DFT results

Crystal  Space group  System  Method  Remark  Result  lab value
Tm₂SnTe  R3̄m  -  r2SCAN+rVV10  -  mass per unit volume 8.49 g/cm³; energy relative to competing phases 10 meV atom⁻¹; DOS at E_F 0.16 per eV per atom  -
monazite-type strontium selenate  -  -  the Bethe-Salpeter equation (on r2SCAN's bands)  -  lowest singlet exciton binding energy from the Bethe–Salpeter equation 1.637 eV; ΔE_ST 529.7 meV; oscillator strength of the first bright exciton along its strongest polarization direction 0.8 per nm³; total oscillator strength f_tot of the first bright exciton 0.28 per nm³; offset above S_1 of the lowest singlet exciton that is not optically dark 1035 meV; first bright exciton energy above S_1 1035 meV  -
α-MnMoO4  C2/m  temperature: 300  Boltzmann equation in PET-OMat, on a structure that the potential relaxed and DFT didn't  -  average fractional linewidth Γ/ω at room temperature from the phonon BTE with an ML potential 7.40 %; relative weight of the Wigner coherence term in κ_lat at room temperature (BTE with an ML interatomic potential) 37.00 %; Γ_4ph/Γ_total of heat-carrying modes (300 K, BTE, ML potential) 27.0 %; mean free path above which phonons carry half of the heat at room temperature (Boltzmann transport, machine-learned potential) 6.6 nm  -
Cu2ZnGeTeS3  P1  temperature: 900, bands: hse06, carriers: electrons, doping: 19  perturbation theory (r2SCAN)  -  electronic contribution to the dielectric constant as entered in AMSET 9.7  -
Ga3Te2S2  C2/m  -  DFT (r2SCAN)  -  ΔH_f -0.35 eV per atom  -
CuBe₂GaSe₄  I4̄2m  temperature: 300, mass of: Be, mass: 65.4  Boltzmann equation in r2SCAN, with Be's mass set to 65.4  -  average lattice thermal conductivity at room temperature (BTE, r2SCAN) with the atomic mass of one element changed 13.09 W/(m K); phonon thermal conductivity κ_ph in the highest-κ direction at room temperature, from the Boltzmann equation with r2SCAN and a modified mass for one element 13.42 W/(m K); minimum over directions of the lattice thermal conductivity κ_l at room temperature from r2SCAN Boltzmann transport with mass substitution on one element 12.44 W/(m K); κ_L,max/κ_L,min at room temperature (r²SCAN, BTE, mass of one element modified) 1.08; direction-averaged κ_L at room temperature without isotope scattering (r2SCAN phonon BTE, modified atomic mass for one element) 13.34 W/(m K); mean fractional linewidth ⟨Γ/ω⟩ at room temperature from the phonon BTE (r2SCAN, one element assigned a different mass) 0.83 %  -
NaZnAs  Pnma  -  hybrid DFT (HSE06)  -  net magnetization 0.00 μB per atom  -
Nb₃Sb₂Te₅  I4̄3m  -  DFT (r2SCAN)  -  net magnetization 0.00 μB per atom  -
IrTe₆I₃  R3̄c  temperature: 600, bands: hse06, carriers: holes, doping: 19  phonons at Γ and the response to a field (r2SCAN+rVV10)  -  AMSET input static dielectric constant ε_0 24.5; effective polar-optical-phonon (POP) energy 13 meV  -
PdSb2  Pa-3  -  r2SCAN+rVV10  -  computed E_g 0.00 eV  band gap 0 eV (a metal, no gap)
InAlO₃  P6₃/mmc  -  Boltzmann equation in r2SCAN  -  relative coherence contribution to the lattice thermal conductivity at room temperature (BTE, r2SCAN) 0.96 %; anisotropy factor κ_lat(max)/κ_lat(min) at room temperature from the BTE with the r2SCAN meta-GGA 1.15; lattice thermal conductivity along the least conductive direction at room temperature (r2SCAN) 26.2 W/(m K); average phonon broadening relative to mode frequency at room temperature from the BTE with the r2SCAN functional 1.04 %; direction-averaged lattice contribution to the thermal conductivity at room temperature from Boltzmann transport theory at the r2SCAN level 28.83 W/(m K)  -
cubic spinel cadmium indate  -  temperature: 300, mass of: Cd, mass: 200.6  Boltzmann equation in r2SCAN, with Cd's mass set to 200.6  -  average lattice thermal conductivity at room temperature (BTE, r2SCAN) with the atomic mass of one element changed 13.10 W/(m K); phonon thermal conductivity κ_ph in the highest-κ direction at room temperature, from the Boltzmann equation with r2SCAN and a modified mass for one element 13.10 W/(m K); minimum over directions of the lattice thermal conductivity κ_l at room temperature from r2SCAN Boltzmann transport with mass substitution on one element 13.10 W/(m K); κ_L,max/κ_L,min at room temperature (r²SCAN, BTE, mass of one element modified) 1.00; direction-averaged κ_L at room temperature without isotope scattering (r2SCAN phonon BTE, modified atomic mass for one element) 13.27 W/(m K); mean fractional linewidth ⟨Γ/ω⟩ at room temperature from the phonon BTE (r2SCAN, one element assigned a different mass) 1.56 %  -
ScIrSi  Pnma  -  DFT (PBEsol)  -  ρ(300 K) for 8 nm × 8 nm wire 82.3 μΩ-cm  -
HfCuSiAs(001) surface  P4/nmm  -  DFT (r2SCAN)  -  surface energy 1.45 J/m²  -
Zr6N  R-3  -  DFT (r2SCAN)  -  electrical resistivity due to phonon scattering at room temperature in the direction of highest conductivity, calculated with r²SCAN 62.94 μΩ-cm; ratio of the largest to the smallest principal resistivity calculated with r2SCAN 1.74; Ziman resistivity ρ_e-ph at T = 77 K (r²SCAN) 13.03 μΩ-cm; temperature coefficient of resistivity (TCR) due to electron-phonon scattering at room temperature, calculated with r2SCAN 0.368 % per K; electron mean free time in the Drude model at room temperature 9.5 fs; unscreened plasma frequency ω_p from the r²SCAN functional 2.43 eV  -
Cu₄HfTe₄  I4̄2m  -  DFT (r2SCAN)  -  electronic part of the relative permittivity (ε_el) 9.62; frequency of the softest optical mode at the Brillouin-zone center 63 cm⁻¹; wavenumber of the highest vibrational mode at the Brillouin zone center with TO–LO splitting 217 cm⁻¹; mean polar phonon frequency 154 cm⁻¹; smallest principal static dielectric constant 10.3  -
Zr3O  R-3c  spin-orbit: if heavy  phonons alone in r2SCAN, at 300 K  -  phonon-limited electrical resistivity at room temperature (r2SCAN, including any spin-orbit correction) 57.49 μΩ-cm; r2SCAN electron mean free path at room temperature, including any spin-orbit correction 6.2 nm  -
CuIn₂AsTe₂  I4̄m2  -  hybrid DFT (HSE06)  -  net magnetization 0.00 μB per atom  -
Rb₂TcCl₆ (rubidium hexachlorotechnetate(IV))  Fm3̄m  -  hybrid DFT (HSE06)  -  computed E_g 3.13 eV  -
Na₃Cu₂GaO₆(101̄) surface  C2/m  -  DFT (r2SCAN)  -  E_vac − E_VBM 5.33 eV  -
Ca₂BiMnO₆  P2₁/c  -  DFT (r2SCAN)  -  cell volume per atom 12.2 A^3/atom  -
ordered BeGe₀.₅Si₀.₅N₂  Pc  -  DFT (r2SCAN)  -  ΔH_f -1.08 eV per atom  -
CuMgGaTe₃  C222₁  -  hybrid DFT (HSE06)  -  computed E_g (direct) 1.71 eV  -
K₂Pb₂Ti₂O₇  P3̄  -  G0W0@r2SCAN (with r2SCAN's spin-orbit coupling added)  -  computed minimum direct band gap (G0W0+SOC) 5.15 eV; computed energy of the minimum direct gap above E_g in G₀W₀ with SO coupling 0.39 eV  -
ZnGaAsS  R3m  -  an optimally tuned hybrid (PBE-based, with a spin-orbit correction)  -  computed smallest vertical gap minus fundamental gap at the optimally tuned hybrid level 0.00 eV  -
Hf2IrGe  P21/m  (100) surface  DFT (r2SCAN)  -  surface energy 1.75 J/m²  -
TlHfTe₂(101̄7) surface  R3̄m  -  r2SCAN+rVV10  perhaps lowered by a distortion  surface energy 0.35 J/m²  -
NbW₅  Cmmm  -  DFT (r2SCAN)  -  bandwidth of hyperbolic dispersion 0.00 eV; C* value in CIELAB colour space 3; CIE 1976 lightness (L*) 79; CIELAB red–green component 2; CIE b* 3; lowest of the three principal plasma energies 6.77 eV  -
PbNd3O6  R-3  temperature: 300  Boltzmann equation in the hybrid HSE06  -  direction-averaged lattice thermal conductivity κ_lat at room temperature from the HSE06 phonon BTE 4.04 W/(m K); lowest principal lattice thermal conductivity (LTC) at room temperature from an HSE06 phonon BTE calculation 3.94 W/(m K); ratio of largest to smallest principal lattice thermal conductivity at room temperature from the phonon Boltzmann equation at the HSE06 level 1.07; avg. phonon linewidth/frequency (300 K, BTE, HSE06) 2.59 %; ratio of coherences' conductivity κ_C to total lattice thermal conductivity at room temperature (Boltzmann equation, HSE06) 10.15 %  -
Zn2TeS  I-42d  temperature: 300  DFT (r2SCAN)  -  κ_ph ∥ c (300 K, BTE, r2SCAN) 14.54 W/(m K)  -
La3RhO6  R-3  -  hybrid DFT (HSE06)  -  ΔH_f -2.86 eV per atom  -
Li₂W₂O₇ (lithium ditungstate)  P1̄  -  DD-r2SCANH with spin-orbit coupling  -  minimum direct energy gap less the fundamental gap with the dielectric-dependent hybrid DD-r²SCANH 0.06 eV  -